First-principles data

Formula & Space group & Theory & Result \\
\hline
KGeH2F8 & P-1 & r²SCAN & energy separation between the spin-up and spin-down valence-band maxima 0.03 eV \\
YIn4 & Imma & r²SCAN & stiffness coefficient c44 17.4 GPa; stiffness coefficient c55 27.4 GPa; stiffness coefficient c66 25.4 GPa \\
TiTaMo & P3m1 & r²SCAN & Ta NQCC (absolute value) 437 MHz; highest pure quadrupole resonance frequency of tantalum 93.6 MHz; Vzz(Mo) -1.50 ×10²¹ V/m²; η of the EFG at Mo 0.00; Mo NQCC (absolute value) 0.796 MHz; highest pure quadrupole resonance frequency of molybdenum 0.239 MHz \\
Sr2MgSn2 & C2/m & r²SCAN & stiffness coefficient c46 2.2 GPa \\
La4O4Te3 & Amm2 & r²SCAN & r2SCAN-calculated gap in the absence of spin-orbit effects 1.21 eV \\
LiCu3MnTe4 & P-43m & HSE06 & calculated bandgap 0.00 eV \\
RbGaPaBr6 & P-31c & r2SCAN+rVV10 & average volume per atom 39.0 Å3/atom \\
YSc2Cu2 & Cmcm & r²SCAN & mean Y Bader volume 17.5 Å^3; mean Sc Bader volume 15.1 Å^3; mean Cu Bader volume 25.2 Å^3 \\
PuO2Cl2 & Pnma & r²SCAN & μ_0M_s 0.22 T \\
BaP2 & P21/c & r2SCAN+rVV10 & hydrostatic pressure coefficient of the energy gap -21.4 meV/GPa; calculated band gap volume deformation potential 0.88 eV; calculated direct band gap deformation potential ∂Eg,dir/∂ln V 0.88 eV; B 41.3 GPa \\
YUSi2O8 & I-4m2 & r2SCAN+U & electron effective mass mn* (density of states) 18 m_0; electron effective density of states (Nc) at 300 K 2e+21 cm^-3; energy separation to the next conduction band of the same spin 0.16 eV; mh 33 m_0; hole DOS effective mass 16 m_0; hole effective density of states (Nv) at 300 K 1.7e+21 cm^-3 \\
Ca4Rh2Zn3 & C2/m & r²SCAN & per-atom electron population of the occupied Rh(4d) states 9.0; occupied Rh 4d band centre relative to EF -2.07 eV; per-atom electron population of the occupied Zn(3d) states 10; occupied Zn 3d band centre relative to EF -7.17 eV \\
pyrochlore Hg2Ni2OF6 & - & r2SCAN+U & net spin moment 0.00 μB per atom \\
CaInGa3 & Pmn21 & r²SCAN & stiffness coefficient c44 52.7 GPa; stiffness coefficient c55 32.5 GPa; stiffness coefficient c66 31.8 GPa \\
LaSbS & P4/nmm & r2SCAN+rVV10 & real part ε1 of the complex permittivity for 633 nm light 1.6; ε2 at 633 nm 5.0 \\
La3GdZr4O14 & R-3m & r²SCAN & convex hull distance ΔE_hull 6 meV atom⁻¹; cohesive energy Ec 7.35 eV atom⁻¹; density 6.21 g/cm³ \\